DFT results

Formula  Case  Functional  Remark  Result
W(110) (clean surface)  MoO2Br2 adsorbed on a full inhibitor layer of aniline (bound by aniline → C6H6N* + ½ H2; 2.7 per nm²), 1.48 nm² cell  transition-state theory on r2SCAN+rVV10  not checked against measurements; with estimated vibrations  log10 A (s⁻¹), molecular desorption, 400 °C 19.1
Ru(0001) with 1 ML of H in fcc hollow sites  reaction MoF6 → MoF5* + F*, 1.01 nm² cell  rev-vdW-DF2//r2SCAN+rVV10  not checked against measurements  reaction energy from the separated reactants to the adsorbed products 1.22 eV
bare Cu(111)  reaction [C4H9S]* + SiH2(NEt2)2 → NEt2* + [C4H9S]SiH2(NEt2) (SiH2(NEt2)2 = bis(diethylamino)silane) at a full inhibitor layer of butanethiol (bound by BuSH → C4H9S* + ½ H2; 6.1 per nm²), 1.48 nm² cell, gas at 10 Pa  transition-state theory on r2SCAN+rVV10  not checked against measurements; a surface atom is drawn up, over an unknown barrier; from a constrained structure, not a true saddle; the final products' energy is unknown; with estimated vibrations  common logarithm of the net per-site reaction rate in s⁻¹ at 150 °C, competition from other reactions ignored -43.1; common logarithm of the net per-site reaction rate in s⁻¹ at 250 °C, competition from other reactions ignored -35.4; common logarithm of the net per-site reaction rate in s⁻¹ at 350 °C, competition from other reactions ignored -30.1
amorphous SiO2 with 4.1 OH per 100 Å² of surface  reaction O-H* + Cu(hfac)2 → O-Cu(hfac)* + Hhfac (Cu(hfac)2 = bis(hexafluoroacetylacetonato)copper) at a full inhibitor layer of (dimethylamino)trimethylsilane (bound by SiMe3(NMe2) + H* → SiC3H9* + C2H7N; 2.8 per nm²), 1.45 nm² cell, gas at 10 Pa  transition-state theory on rev-vdW-DF2//r2SCAN+rVV10  not checked against measurements; one patch of a glass that a learned potential made; the slab has a lower form; with estimated vibrations  log10(k_−1/s⁻¹) for the reverse step at 250 °C 11.5; log10 of the probability of reaction per gas-surface collision at 250 °C -22.1
clean TiN(100)  tricarbonyl(trimethylenemethane)ruthenium adsorbed on a full inhibitor layer of 1-octanethiol (bound by OctSH → C8H17S* + ½ H2; 5.6 per nm²), 1.78 nm² cell, gas at 10 Pa  transition-state theory on r2SCAN+rVV10  not checked against measurements; with estimated vibrations  log10 θ_eq of the intact molecule at 250 °C, neglecting reactions -11.5
amorphous MoO3 with 4.1 OH per nm² (a model of molybdenum's native oxide)  MoCl5 adsorbed on a full inhibitor layer of (dimethylamino)trimethylsilane (bound by SiMe3(NMe2) + H* → SiC3H9* + C2H7N; 2.7 per nm²), less one molecule per cell,, 1.46 nm² cell  r2SCAN+rVV10  not checked against measurements; one patch of a glass that a learned potential made  energy change on adsorption of the intact molecule (negative if bound) -1.19 eV
amorphous HfO2 with 6.7 OH per 100 Å² of surface  butylsilane adsorbed, 1.19 nm² cell, gas at 10 Pa  transition-state theory on r2SCAN+rVV10  not checked against measurements; one patch of a glass that a learned potential made  log10 θ_eq of the intact molecule at 250 °C, neglecting reactions -5.8
silicon (100)-(2×1) surface in which every dimer carries one NH2 group and one hydrogen atom (NH2 always on the same side of the row)  reaction N-H* + HfCp(NMe2)3 → N-Hf(NMe2)3* + CpH (HfCp(NMe2)3 = (cyclopentadienyl)tris(dimethylamido)hafnium), 1.18 nm² cell  optB88-vdW//r2SCAN+rVV10  not checked against measurements  reaction energy from the separated reactants to the adsorbed products -0.57 eV; reaction energy from the separated reactants to the separated products 0.02 eV; ΔE_r for non-interacting reactants going to non-interacting products, with the surface annealed -0.13 eV; E_des of the gaseous product 0.59 eV